First-principles data

Calculations on H atom elimination from RuH(CO)3 upon gas-phase electron capture to leave the Ru(CO)3⁻ anion with r2SCAN-D4//ωB97X-D3(BJ) (remark: not checked against measurements) yield an Eth (thermochemical, 0 K) of 0.58 eV.

With B2GP-PLYP-D3(BJ)//ωB97X-D3(BJ), we obtain for the gas-phase dissociative ionization e⁻ + Ge(CH2Ph)Cl3 → GeCl3⁺ + CH2Ph + 2 e⁻ (remark: not checked against measurements; spin-contaminated) an Eth (thermochemical, 0 K) of 11.52 eV.

With r2SCAN-D4//ωB97X-D3(BJ), we obtain for the gas-phase dissociative ionization e⁻ + Zr(NMe2)(OH) → Zr(OH) + NMe2⁺ + 2 e⁻ (remark: not checked against measurements; a ground state's spin is unsure; the ion is taken intact, though it has a lower isomer) an Eth (thermochemical, 0 K) of 12.34 eV.

Calculations on the gas-phase dissociative electron attachment e⁻ + CH3Cl → CH2Cl⁻ + H with ωB97M-V//ωB97X-D3(BJ) (remark: not checked against measurements) yield an Eth (thermochemical, 0 K) of 3.53 eV.